crystal  space group  method  result  observed
MgIn2Te4  I-4  Boltzmann equation in r²SCAN+rVV10  fractional contribution of intermode tunnelling to κph at T = 300 K from the phonon Boltzmann equation in r2SCAN 1.35 %; lattice thermal conductivity anisotropy κ_max/κ_min at 300 K (dispersion-corrected r2SCAN) 1.21; lattice thermal conductivity along the least conductive direction at 300 K (dispersion-corrected r2SCAN) 2.62 W/(m·K); average frequency-normalised phonon broadening at 300 K from r2SCAN including dispersion interactions 1.1 %; κl,avg (300 K, phonon BTE, r2SCAN) 2.80 W/(m·K)  -
Pd8GeTe2  R3c  DFT-r2SCAN  crystal density 10.84 g/cm3; formation energy with respect to competing phases 7 meV/atom; E_coh per atom 4.09 eV/atom; electronic density of states at the Fermi level N(EF) 0.32 per eV per atom  -
RhNdGe3  I4mm  linear response in r²SCAN  λ 0.42  -
SbSiTe3  R-3  r²SCAN+rVV10, at 300 K with vibrations  r2SCAN volume at 300 K including vibrational effects 32.79 Å3/atom  -
Al3ZnHf2  R-3m  DFT-r2SCAN  shear modulus 107 GPa; elastic modulus (E) 250 GPa  -
InCrF6  R-3  DFT-HSE06  theoretical smallest direct gap 4.96 eV; theoretical electronic band gap Eg with SOC included 4.96 eV; crystal density 4.12 g/cm3; formation energy with respect to competing phases -1 meV/atom  -
Gd2O3  Ia-3  HSE06, on the structure from r²SCAN, of the electrons alone, at long wavelengths  Δn (HSE06) 0.000; refractive index n (HSE06) 1.934  refractive index = 1.82 (at 5000 nm)
TiNa2GeO5  P4/nmm  DFT-r2SCAN  total magnetic moment per atom 0.00 μB/atom  -